| crystal | space group | method | remark | result |
|---|---|---|---|---|
| Li2YPO | P4/mmm | r2SCAN | - | mean Bader basin volume (Li) 3.5 Å³; mean Bader basin volume (Y) 13.9 Å³; mean Bader basin volume (P) 35.8 Å³; mean Bader basin volume (O) 16.6 Å³ |
| MgHfZrPd | P4mm | r2SCAN | - | shear modulus 46.6 GPa; Young's modulus 120 GPa; Poisson ratio 0.29; density 8.34 g/cm³; hydrostatic bulk modulus 91.6 GPa; universal anisotropy index 0.85 |
| Sc4Co3Pt | Pmmm | r2SCAN | metallic, and in good metals electrons carry most of the heat | bulk over shear modulus 1.72; longitudinal sound speed 5.32 km/s; transverse sound speed 3.05 km/s; mean sound speed 3.39 km/s; Debye temperature 399 K; minimum lattice thermal conductivity 0.99 W/(m K) |
| MgFeSiO4 | Pnma | r²SCAN+U shifted to the HSE06 gap | - | onset of direct absorption at 1 per μm 4.90 eV; calculated onset above band gap 0.97 eV; onset of direct absorption at 10 per μm 6.32 eV; direct absorption at 589 nm 0.00 per μm; efficiency of an ideal solar cell 0.5 μm thick by direct absorption 0.0 % |
| Sn2TeSe3 | Pmn21 | r²SCAN+rVV10 | - | states at the Fermi level 0.028 per eV per atom |
| Y2Au2Sn | P4/mbm | r2SCAN | - | interband ε2 (3 eV) 13; interband ε2 (5 eV) 5.7 |
| Fe4Co8GaSi3 | R-3m | r2SCAN | - | electrons per atom (filled shells, Fe 3d) 6.6; band centre from the Fermi level (filled shells, Fe 3d) -3.80 eV; electrons per atom (filled shells, Co 3d) 7.9; band centre from the Fermi level (filled shells, Co 3d) -2.75 eV; electrons per atom (filled shells, Ga 4s) 1.3; band centre from the Fermi level (filled shells, Ga 4s) -8.17 eV |
| La3RuTe2 | I4/mmm | r²SCAN+rVV10 | - | states at the Fermi level 0.44 per eV per atom |
| EuP6N12H4 | Fmm2 | r2SCAN | - | mean Bader basin volume (Eu) 19.2 Å³; mean Bader basin volume (P) 3.4 Å³; mean Bader basin volume (N) 16.1 Å³; mean Bader basin volume (H) 3.1 Å³ |
| LiCrAl6 | P4/mmm | r2SCAN | - | field gradient Vzz (Li) -0.02 ×10²¹ V/m²; field gradient Vzz (Cr) 0.75 ×10²¹ V/m²; field gradient's asymmetry (Cr) 0.00; quadrupole coupling size (Cr) 2.71 MHz; highest NQR line (Cr) 1.35 MHz |
| NbNiAu | P-6m2 | r2SCAN | - | mean Bader charge (Nb) 1.18 e; mean Bader charge (Ni) -0.27 e; mean Bader charge (Au) -0.90 e |
| TlCuCoCl5 | P1 | r²SCAN+U+rVV10 | - | distance to the next valence band of its spin 0.02 eV |
| Ca2ZrRuO6 | P2_1/c | HSE06 | - | calculated band gap 1.38 eV |
| CaAg3Ge2 | Immm | r2SCAN | - | interband ε2 (3 eV) 12; interband ε2 (5 eV) 6.3 |
| BaMg9Au2 | I4_1/amd | r2SCAN | - | permittivity at 633 nm (ε1) -16; permittivity at 633 nm (ε2) 18 |
| FrTe2O6 | R-3m | r2SCAN | - | field gradient Vzz (Fr) -2.24 ×10²¹ V/m²; field gradient's asymmetry (Fr) 0.00 |
| C9H16CuN2O7 | P-1 | r²SCAN+rVV10 | - | electrons per atom (filled shells, C 2p) 2.6; band centre from the valence band top (filled shells, C 2p) -5.51 eV; electrons per atom (filled shells, O 2p) 4.9; band centre from the valence band top (filled shells, O 2p) -4.04 eV |
| Ti4Mo3Ir | Pmmm | r2SCAN | - | unscreened plasma energy of free electrons 6.11 eV; least unscreened plasma energy over polarisations 5.08 eV; lowest plasmon 11.24 eV; plasmonic quality −ε1/ε2 at 633 nm 0.09; sunlight absorbed by an opaque piece 35 %; daylight through a 10 nm film 19 % |
| La2CuAu3Ge4 | P-4m2 | r2SCAN | - | electrons per atom (filled shells, La 5d) 2.1; band centre from the Fermi level (filled shells, La 5d) -2.73 eV; electrons per atom (filled shells, La 4f) 0.2; band centre from the Fermi level (filled shells, La 4f) -1.90 eV; electrons per atom (filled shells, Cu 3d) 9.7; band centre from the Fermi level (filled shells, Cu 3d) -3.04 eV |
| La2RuRh3Ge4 | P-4m2 | r2SCAN | - | colour CIELAB (L*) 73; colour CIELAB (a*) 0.00; colour CIELAB (b*) 1; colour CIELAB (C*) 1 |
| AuGaTe2 | P1 | r²SCAN+rVV10 | - | energy of formation -0.19 eV per atom |
| Ti3Ta4Nb4 | C2/m | r2SCAN | - | resistivity times mean free path along worst axis 10.2 ×10⁻¹⁶ Ω m² |
| K2Be2AmF8 | R-3m | r2SCAN | - | mean electron mass 0.56 electron masses |
| MgSi | Cmcm | r2SCAN | - | nearest neighbours (Si–Si) 2.37 Å; nearest neighbours (Mg–Si) 2.74 Å |